When a surface N atom (bonded to 4 Al; 0.1 Å below the adsorbate-free surface's top heavy atom) beside reacted TaCl5 (split into Cl4Ta (on Al and N) and Cl (on Al)) on AlN(10-10) (clean surface) (adsorption density 1.08 nm⁻²) is calculated with r2SCAN on r2SCAN+rVV10 geometries (remark: other products may be lower), the Bader charge of N (ground state) is -2.38 e and the Bader charge of N (with the core hole, counting its charge) is -1.75 e.
When the complex formed by a carbon-for-boron substitution and a nitrogen antisite on the boron site (CB–NB) in hexagonal BN (at the experimental lattice parameters, charge state -1) is calculated with r2SCAN, the Bader charge of N (one atom 1.2 Å from the defect's centre) is -1.63 e, the Bader charge of N (one atom 1.5 Å from the defect's centre) is -0.29 e, the Bader charge of N (one atom 1.8 Å from the defect's centre) is -1.58 e, the Bader charge of N (one atom 1.9 Å from the defect's centre) is -1.86 e, the Bader charge of B (one atom 2.0 Å from the defect's centre) is 2.15 e and the Bader charge of B (one atom 2.2 Å from the defect's centre) is 2.22 e.